Simulation summary

| Compound | Symmetry | Method | Mean atomic volume [A^3/atom] |
|---|---|---|---|
| CsSnBrCl2 | P4/mmm | PET-OMAD-S (machine-learned potential) | 35.0 |